Computed values

DFT (r2SCAN) gives hexagonal TmAlCO in P6_3mc an electron density of states mass of 1.4 m_e, an effective density of conduction states at 300 K of 4.2e+19 per cm³, a distance to the next conduction band of 0.18 eV, a hole mass of 0.93 m_e, a hole density of states mass of 1.8 m_e and an effective density of valence states at 300 K of 6.2e+19 per cm³. r2SCAN+rVV10 gives monoclinic Rb3Ac2NpSe6 in C2/m an electron density of states mass of 0.86 m_e, an effective density of conduction states at 300 K of 2e+19 per cm³, a distance to the next conduction band of its spin of 0.12 eV, a distance to the conduction bottom of the other spin of 0.14 eV, a hole mass of 9.2 m_e and a hole density of states mass of 3.2 m_e. r2SCAN+rVV10 gives C10H6Br2Cl4CuN2 in C2/c an electron density of states mass of 12 m_e, an effective density of conduction states at 300 K of 1.1e+21 per cm³, a distance to the next conduction band of its spin of 0.00 eV, a hole mass of 11 m_e, a hole density of states mass of 8.0 m_e and an effective density of valence states at 300 K of 5.6e+20 per cm³. r2SCAN+rVV10 predicts that monoclinic C10H24N2O2 in P2_1 has an electron density of states mass of 2.5 m_e, an effective density of conduction states at 300 K of 1e+20 per cm³, a distance to the next conduction band of 0.50 eV, a hole mass of 27 m_e, a hole density of states mass of 22 m_e and an effective density of valence states at 300 K of 2.5e+21 per cm³. r2SCAN+rVV10 gives orthorhombic RaGdAgSe3 in Cmcm an electron density of states mass of 0.76 m_e, an effective density of conduction states at 300 K of 1.7e+19 per cm³, a distance to the next conduction band of its spin of 0.23 eV, a hole mass of 0.70 m_e, a hole density of states mass of 0.76 m_e and an effective density of valence states at 300 K of 1.7e+19 per cm³. r2SCAN+U gives monoclinic LiCoAsO4 in P2_1/m an electron density of states mass of 0.45 m_e, an effective density of conduction states at 300 K of 7.6e+18 per cm³, a distance to the next conduction band of its spin of 0.31 eV, a hole mass of 6.6 m_e, a hole density of states mass of 6.3 m_e and an effective density of valence states at 300 K of 3.9e+20 per cm³. DFT (r2SCAN) predicts that KTlO2 in R-3m has an electron density of states mass of 0.33 m_e, an effective density of conduction states at 300 K of 4.7e+18 per cm³, a distance to the next conduction band of 4.41 eV, a hole mass of 2.0 m_e, a hole density of states mass of 7.4 m_e and an effective density of valence states at 300 K of 5e+20 per cm³. r2SCAN+rVV10 predicts that tetragonal CuAlSnSe4 in I-4 has an electron density of states mass of 0.19 m_e, an effective density of conduction states at 300 K of 2.1e+18 per cm³, a distance to the next conduction band of 1.21 eV, a hole mass of 1.0 m_e, a hole density of states mass of 1.4 m_e and an effective density of valence states at 300 K of 4.2e+19 per cm³. DFT (r2SCAN) gives orthorhombic CoInZrS3 in Cmcm an electron density of states mass of 1.7 m_e, an effective density of conduction states at 300 K of 5.7e+19 per cm³, a distance to the next conduction band of its spin of 0.04 eV, a hole mass of 0.69 m_e, a hole density of states mass of 1.0 m_e and an effective density of valence states at 300 K of 2.6e+19 per cm³. DFT (r2SCAN) predicts that monoclinic CaIn2Si2O8 in P2_1/c has an electron density of states mass of 0.47 m_e, an effective density of conduction states at 300 K of 8e+18 per cm³, a distance to the next conduction band of 1.83 eV, a hole mass of 6.7 m_e, a hole density of states mass of 10 m_e and an effective density of valence states at 300 K of 8.2e+20 per cm³. DFT (r2SCAN) gives monoclinic ZnMoO4 in P2_1/c an electron density of states mass of 4.2 m_e, an effective density of conduction states at 300 K of 2.2e+20 per cm³, a distance to the next conduction band of 0.23 eV, a hole mass of 2.6 m_e, a hole density of states mass of 4.1 m_e and an effective density of valence states at 300 K of 2.1e+20 per cm³. DFT (r2SCAN) gives Tm6PuO12 in R-3 an electron density of states mass of 13 m_e, an effective density of conduction states at 300 K of 1.2e+21 per cm³, a distance to the next conduction band of its spin of 0.00 eV, a distance to the conduction bottom of the other spin of 0.60 eV, a hole mass of 15 m_e and a hole density of states mass of 9.2 m_e. r2SCAN+rVV10 predicts that monoclinic Rb2AcBiSe4 in P2/m has an electron density of states mass of 0.74 m_e, an effective density of conduction states at 300 K of 1.6e+19 per cm³, a distance to the next conduction band of 1.10 eV, a hole mass of 1.4 m_e, a hole density of states mass of 2.7 m_e and an effective density of valence states at 300 K of 1.1e+20 per cm³. r2SCAN+rVV10 gives triclinic C13H11ClN2OPt in P-1 an electron density of states mass of 4.0 m_e, an effective density of conduction states at 300 K of 2e+20 per cm³, a distance to the next conduction band of 0.37 eV, a hole mass of 8.9 m_e, a hole density of states mass of 7.4 m_e and an effective density of valence states at 300 K of 5e+20 per cm³. DFT (r2SCAN) gives monoclinic SrCCl in C2/m an electron density of states mass of 1.7 m_e, an effective density of conduction states at 300 K of 5.5e+19 per cm³, a distance to the next conduction band of 1.16 eV, a hole mass of 3.9 m_e, a hole density of states mass of 6.0 m_e and an effective density of valence states at 300 K of 3.7e+20 per cm³. r2SCAN+U+rVV10 gives Fe2ScCl8 in Cm an electron density of states mass of 11 m_e, an effective density of conduction states at 300 K of 9.6e+20 per cm³, a distance to the next conduction band of its spin of 0.00 eV, a distance to the conduction bottom of the other spin of 1.74 eV, a hole mass of 19 m_e and a hole density of states mass of 9.8 m_e. r2SCAN+U predicts that monoclinic K2FeF5 in C2/m has an electron density of states mass of 29 m_e, an effective density of conduction states at 300 K of 3.9e+21 per cm³, a distance to the next conduction band of its spin of 0.03 eV, a hole density of states mass of 28 m_e, an effective density of valence states at 300 K of 3.7e+21 per cm³ and a distance to the next valence band of its spin of 0.09 eV. r2SCAN+rVV10 predicts that monoclinic CsNaPaS3 in P2_1/m has an electron density of states mass of 5.9 m_e, an effective density of conduction states at 300 K of 3.6e+20 per cm³, a distance to the next conduction band of its spin of 0.00 eV, a distance to the conduction bottom of the other spin of 0.34 eV, a hole mass of 18 m_e and a hole density of states mass of 12 m_e. DFT (r2SCAN) gives trigonal CsLiRhF6 in P312 an electron density of states mass of 17 m_e, an effective density of conduction states at 300 K of 1.8e+21 per cm³, a distance to the next conduction band of its spin of 2.33 eV, a distance to the conduction bottom of the other spin of 2.20 eV, a hole mass of 25 m_e and a hole density of states mass of 11 m_e. r2SCAN+rVV10 predicts that rhombohedral K4NdEr3Se8 in R-3m has an electron density of states mass of 1.2 m_e, an effective density of conduction states at 300 K of 3.1e+19 per cm³, a distance to the next conduction band of 0.00 eV, a hole mass of 0.69 m_e, a hole density of states mass of 1.3 m_e and an effective density of valence states at 300 K of 3.9e+19 per cm³. r2SCAN+rVV10 predicts that Ba3SbP in P21/c has an electron density of states mass of 1.8 m_e, an effective density of conduction states at 300 K of 6e+19 per cm³, a distance to the next conduction band of 0.00 eV, a hole mass of 1.9 m_e, a hole density of states mass of 6.0 m_e and an effective density of valence states at 300 K of 3.7e+20 per cm³. r2SCAN+rVV10 gives Pb3Se2Br2 in C2/m an electron density of states mass of 0.47 m_e, an effective density of conduction states at 300 K of 8.2e+18 per cm³, a distance to the next conduction band of 0.71 eV, a hole mass of 0.51 m_e, a hole density of states mass of 1.1 m_e and an effective density of valence states at 300 K of 3e+19 per cm³. r2SCAN+rVV10 gives rhombohedral Y3In3HfSe8 in R-3m an electron density of states mass of 0.97 m_e, an effective density of conduction states at 300 K of 2.4e+19 per cm³, a distance to the next conduction band of 0.31 eV, a hole mass of 0.25 m_e, a hole density of states mass of 0.28 m_e and an effective density of valence states at 300 K of 3.8e+18 per cm³. DFT (r2SCAN) predicts that Sr2TaN3 in Cmcm has an electron density of states mass of 0.62 m_e, an effective density of conduction states at 300 K of 1.2e+19 per cm³, a distance to the next conduction band of 1.10 eV, a hole mass of 0.72 m_e, a hole density of states mass of 1.5 m_e and an effective density of valence states at 300 K of 4.4e+19 per cm³. r2SCAN+rVV10 predicts that monoclinic Bi2MnSe4 in C2/m has an electron density of states mass of 0.57 m_e, an effective density of conduction states at 300 K of 1.1e+19 per cm³, a distance to the next conduction band of its spin of 0.09 eV, a hole mass of 0.65 m_e, a hole density of states mass of 0.76 m_e and an effective density of valence states at 300 K of 1.7e+19 per cm³. r2SCAN+U predicts that orthorhombic Na2NiO3 in Fddd has an electron density of states mass of 5.4 m_e, an effective density of conduction states at 300 K of 3.2e+20 per cm³, a distance to the next conduction band of 0.04 eV, a hole mass of 12 m_e, a hole density of states mass of 16 m_e and an effective density of valence states at 300 K of 1.6e+21 per cm³. r2SCAN+U predicts that tetragonal RbNa2CrO4 in I-42m has an electron density of states mass of 4.1 m_e, an effective density of conduction states at 300 K of 2.1e+20 per cm³, a distance to the next conduction band of its spin of 0.83 eV, a hole mass of 8.1 m_e, a hole density of states mass of 8.6 m_e and an effective density of valence states at 300 K of 6.4e+20 per cm³. r2SCAN+rVV10 predicts that monoclinic C3H4KN3O4 in C2/m has an electron density of states mass of 5.7 m_e, an effective density of conduction states at 300 K of 3.5e+20 per cm³, a distance to the next conduction band of 0.00 eV, a hole mass of 31 m_e, a hole density of states mass of 18 m_e and an effective density of valence states at 300 K of 1.9e+21 per cm³. r2SCAN+rVV10 gives gamma-CuI in F-43m an electron density of states mass of 0.18 m_e, an effective density of conduction states at 300 K of 2e+18 per cm³, a distance to the next conduction band of 3.34 eV, a hole mass of 0.79 m_e, a hole density of states mass of 2.2 m_e and an effective density of valence states at 300 K of 8e+19 per cm³. Experimentally, it has a hole mass of 1.4 m_e (from emission band temperature shift, exciton-electron collision emission). DFT (r2SCAN) gives Ba3Ca4Sn4 in Immm an electron density of states mass of 0.57 m_e, an effective density of conduction states at 300 K of 1.1e+19 per cm³, a distance to the next conduction band of 0.56 eV, a hole mass of 0.83 m_e, a hole density of states mass of 1.9 m_e and an effective density of valence states at 300 K of 6.8e+19 per cm³. DFT (r2SCAN) gives HoHS in P-6m2 an electron density of states mass of 0.31 m_e, an effective density of conduction states at 300 K of 4.4e+18 per cm³, a distance to the next conduction band of 2.24 eV, a hole mass of 0.26 m_e, a hole density of states mass of 0.33 m_e and an effective density of valence states at 300 K of 4.7e+18 per cm³. DFT (r2SCAN) predicts that In(SeO3)F in P21/m has an electron density of states mass of 0.67 m_e, an effective density of conduction states at 300 K of 1.4e+19 per cm³, a distance to the next conduction band of 1.04 eV, a hole mass of 1.8 m_e, a hole density of states mass of 3.6 m_e and an effective density of valence states at 300 K of 1.7e+20 per cm³.